Hf4ZrC4 (I4/m) by r2SCAN meta-GGA => width of the hyperbolic energy window 0.00 eV, metric chroma (C*) 7, L* 74, a* -1, CIELAB yellow-blue coordinate b* 7, lowest of the three principal plasma energies 3.33 eV
hexagonal MnPtGa (P63/mmc) by r2SCAN meta-GGA => width of the hyperbolic energy window 0.00 eV, metric chroma (C*) 6, L* 77, a* -3, CIELAB yellow-blue coordinate b* 6, lowest of the three principal plasma energies 6.56 eV
cubic Ir₇Y₄Ge₆ (Im3̄m) by r2SCAN meta-GGA => width of the hyperbolic energy window 0.00 eV, metric chroma (C*) 5, L* 77, a* -5, CIELAB yellow-blue coordinate b* 0.9, lowest of the three principal plasma energies 2.52 eV
rhombohedral CaSb₃O₆ (R3̄) by r2SCAN meta-GGA => width of the hyperbolic energy window 0.30 eV, metric chroma (C*) 8, L* 40, a* 8, CIELAB yellow-blue coordinate b* -2.3, solar absorptance of a flat surface 80 %
tetragonal BiMgCa (I4/mmm) by r²SCAN+rVV10 => width of the hyperbolic energy window 0.00 eV, metric chroma (C*) 2, L* 73, a* -1, CIELAB yellow-blue coordinate b* -2, lowest of the three principal plasma energies 1.88 eV
tetragonal Ti₃Si (P4₂/n) by r2SCAN meta-GGA => width of the hyperbolic energy window 0.00 eV, metric chroma (C*) 3, L* 77, a* -1, CIELAB yellow-blue coordinate b* 3.4, lowest of the three principal plasma energies 0.78 eV
FeB-type HfSi (Pnma) by r2SCAN meta-GGA => width of the hyperbolic energy window 0.00 eV, metric chroma (C*) 6, L* 76, a* 2, CIELAB yellow-blue coordinate b* 6, lowest of the three principal plasma energies 2.93 eV
orthorhombic Ti₃ZrN (Cmcm) by r2SCAN meta-GGA => width of the hyperbolic energy window 0.00 eV, metric chroma (C*) 3, L* 80, a* 1, CIELAB yellow-blue coordinate b* 3, lowest of the three principal plasma energies 2.07 eV
Pd2In (Pnma) by r2SCAN meta-GGA => width of the hyperbolic energy window 0.00 eV, metric chroma (C*) 7.2, L* 81, a* 2, CIELAB yellow-blue coordinate b* 7, lowest of the three principal plasma energies 3.72 eV
monoclinic SnAc₃Se₂ (C2/c) by r²SCAN+rVV10 => width of the hyperbolic energy window 0.00 eV, metric chroma (C*) 1, L* 60, a* 0.00, CIELAB yellow-blue coordinate b* -1, lowest of the three principal plasma energies 3.15 eV
trigonal Mn₇Ti₅ (P3̄m1) by r2SCAN meta-GGA => width of the hyperbolic energy window 0.00 eV, metric chroma (C*) 3, L* 79, a* 1, CIELAB yellow-blue coordinate b* 3, lowest of the three principal plasma energies 2.30 eV
orthorhombic ZnLa₄Te₃ (Cmmm) by r2SCAN meta-GGA => width of the hyperbolic energy window 0.00 eV, metric chroma (C*) 16, L* 54, a* 16, CIELAB yellow-blue coordinate b* -2, lowest of the three principal plasma energies 1.75 eV
orthorhombic TiHfN (Cmmm) by r2SCAN meta-GGA => width of the hyperbolic energy window 0.00 eV, metric chroma (C*) 1, L* 74, a* 0.00, CIELAB yellow-blue coordinate b* 0.0, lowest of the three principal plasma energies 2.90 eV
CaGaGe (P63/mmc) by r2SCAN meta-GGA => width of the hyperbolic energy window 0.00 eV, metric chroma (C*) 2, L* 76.8, a* 1, CIELAB yellow-blue coordinate b* 1, lowest of the three principal plasma energies 1.83 eV
tetragonal Fe₂USi₂ (I4/mmm) by r2SCAN meta-GGA => width of the hyperbolic energy window 0.00 eV, metric chroma (C*) 5, L* 76, a* -1, CIELAB yellow-blue coordinate b* 5, lowest of the three principal plasma energies 3.31 eV
Heusler ScNi2Sn (Fm-3m) by r²SCAN+rVV10 => width of the hyperbolic energy window 0.00 eV, metric chroma (C*) 15, L* 72.5, a* 12, CIELAB yellow-blue coordinate b* 9, lowest of the three principal plasma energies 4.02 eV
tetragonal CuHfGe₂ (P4/nmm) by r2SCAN meta-GGA => width of the hyperbolic energy window 0.00 eV, metric chroma (C*) 7, L* 79, a* -3, CIELAB yellow-blue coordinate b* 6, lowest of the three principal plasma energies 3.78 eV
tetragonal ordered Hf₀.₈Zr₀.₂C (I4/m) by r2SCAN meta-GGA => width of the hyperbolic energy window 0.00 eV, metric chroma (C*) 4, L* 72, a* 1, CIELAB yellow-blue coordinate b* 4, lowest of the three principal plasma energies 3.58 eV
MnPd4Au3 (I4/mmm) by r2SCAN meta-GGA => width of the hyperbolic energy window 0.00 eV, metric chroma (C*) 1, L* 81, a* 1, CIELAB yellow-blue coordinate b* 1, lowest of the three principal plasma energies 5.29 eV
hexagonal TaB₂ by r2SCAN meta-GGA => width of the hyperbolic energy window 0.00 eV, metric chroma (C*) 1, L* 86, a* 1, CIELAB yellow-blue coordinate b* 0.0, median-to-maximum ratio of the plasma frequencies along the three principal axes 0.96
monoclinic Zr₄SrTe₈ (C2/m) by r²SCAN+rVV10 => width of the hyperbolic energy window 0.39 eV, metric chroma (C*) 10, L* 54.3, a* 10, CIELAB yellow-blue coordinate b* 2, lowest of the three principal plasma energies 0.43 eV
orthorhombic In₂PdBa (Cmcm) by r²SCAN+rVV10 => width of the hyperbolic energy window 0.00 eV, metric chroma (C*) 1, L* 76, a* 0.00, CIELAB yellow-blue coordinate b* 0.0, lowest of the three principal plasma energies 3.81 eV
hexagonal PtPd₂LiB (P6̄2m) by r2SCAN meta-GGA => width of the hyperbolic energy window 0.00 eV, metric chroma (C*) 3, L* 79, a* 2, CIELAB yellow-blue coordinate b* 2, lowest of the three principal plasma energies 3.80 eV
BaIn2Al2 (I4/mmm) by r2SCAN meta-GGA => width of the hyperbolic energy window 0.04 eV, metric chroma (C*) 2, L* 82.9, a* -1, CIELAB yellow-blue coordinate b* -2, lowest of the three principal plasma energies 2.13 eV